Simulation summary

Q: What does PBEsol + Landauer transport give for Mo substituting for Al at the Σ3 (112)[1-10] symmetric tilt grain boundary in CsCl-type RuAl (1.15 solute atoms per nm²) (remark: the same calculation in r2SCAN missed its lab check on pure metals' clean boundaries; may not be converged)?
A: The ΔRA relative to the clean boundary is 0.069 fΩ m², the ASR (area-specific resistance) is 0.691 fΩ m², the electron reflection coefficient R (mean) is 48.5 % and the area-normalised Landauer conductance, G/A is 0.7027 ×10¹⁵ S/m².

Task: estimate the r2SCAN + Landauer transport result for F interstitial at the asymmetric Σ75 (3 -4 0)/(2 -11 10) grain boundary in bcc Mo (52.2°) (site ranked 41 of 129 from the most stable by a learned potential, 0.67 solute atoms per nm²) (remark: this method missed its lab check on pure metals' clean boundaries; it moved off that site as it relaxed).
Answer: ΔRA relative to the clean boundary 0.036 fΩ m², ASR (area-specific resistance) 0.981 fΩ m², R̄ (incident from (3 -4 0) grain) 54.0 %, R̄ (incident from (2 -11 10) grain) 53.2 % and area-normalised Landauer conductance, G/A 0.5464 ×10¹⁵ S/m²

Task: estimate the PBEsol + Landauer transport result for B at the [1-10]-tilt Σ11 (113) symmetric grain boundary in fcc Cu (interstitial, 3.14 solute atoms per nm²) (remark: the same calculation in r2SCAN missed its lab check on pure metals' clean boundaries; may not be converged).
Answer: ΔRA relative to the clean boundary 0.204 fΩ m², ASR (area-specific resistance) 0.269 fΩ m², electron reflection coefficient R (mean) 23.4 % and area-normalised Landauer conductance, G/A 0.8704 ×10¹⁵ S/m²

Q: What does r2SCAN + Landauer transport give for C in the Σ = 5 (310) symmetric tilt boundary of fcc Ir, tilt axis [001] (interstitial, 4.28 solute atoms per nm²) (remark: this method missed its lab check on pure metals' clean boundaries; the functionals differ widely on the added resistance; may not be converged)?
A: The ΔRA relative to the clean boundary is 0.061 fΩ m², the ASR (area-specific resistance) is 0.850 fΩ m², the electron reflection coefficient R (mean) is 63.5 % and the area-normalised Landauer conductance, G/A is 0.7466 ×10¹⁵ S/m².

Q: What does r2SCAN + Landauer transport give for the C atom occupying a grain-boundary interstice in hcp Ru, asymmetric 22° boundary, (10 -9 -1 7)/(5 -11 6 7) (site ranked 9 of 101 from the most stable by a learned potential, 0.84 solute atoms per nm²) (remark: this method missed its lab check on pure metals' clean boundaries; it moved off that site as it relaxed)?
A: The ΔRA relative to the clean boundary is 0 fΩ m², the ASR (area-specific resistance) is 0.662 fΩ m², the R̄ (incident from (10 -9 -1 7) grain) is 50.7 %, the R̄ (incident from (5 -11 6 7) grain) is 51.8 % and the area-normalised Landauer conductance, G/A is 0.7745 ×10¹⁵ S/m².

Q: What does r2SCAN + Landauer transport give for Cl at the [1-10]-tilt Σ11 (113) symmetric grain boundary in fcc Rh (substituting for Rh, 8.35 solute atoms per nm²) (remark: this method missed its lab check on pure metals' clean boundaries)?
A: The ΔRA relative to the clean boundary is 0.365 fΩ m², the ASR (area-specific resistance) is 0.559 fΩ m², the electron reflection coefficient R (mean) is 56.9 % and the area-normalised Landauer conductance, G/A is 1.017 ×10¹⁵ S/m².

Q: What does LAK + Landauer transport give for P substituting for Al at the Σ3 (111)[1-10] symmetric tilt grain boundary in CsCl-type NiAl (1.76 solute atoms per nm²) (remark: the same calculation in r2SCAN missed its lab check on pure metals' clean boundaries; may not be converged)?
A: The ΔRA relative to the clean boundary is 0.092 fΩ m², the ASR (area-specific resistance) is 0.809 fΩ m², the electron reflection coefficient R (mean) is 46.6 % and the area-normalised Landauer conductance, G/A is 0.5760 ×10¹⁵ S/m².

Q: What does r2SCAN + Landauer transport give for Al substituting for Sc at the asymmetric 35.4° grain boundary (1 -4 1)/(-11 -4 5) (Σ27) in L12 Al3Sc (lowest arrangement found, 0.94 antisite atoms per nm²) (remark: this method missed its lab check on pure metals' clean boundaries; includes any change in the boundary's own structure)?
A: The ΔRA relative to the clean boundary is -0.129 fΩ m².

Task: estimate the LAK + Landauer transport result for interstitial B at the Σ9 (221)[1-10] symmetric tilt grain boundary in fluorite CoSi2 (0.79 solute atoms per nm²) (remark: the same calculation in r2SCAN missed its lab check on pure metals' clean boundaries; may not be converged).
Answer: ΔRA relative to the clean boundary -0.15 fΩ m², ASR (area-specific resistance) 1.90 fΩ m², electron reflection coefficient R (mean) 60.5 % and area-normalised Landauer conductance, G/A 0.3185 ×10¹⁵ S/m²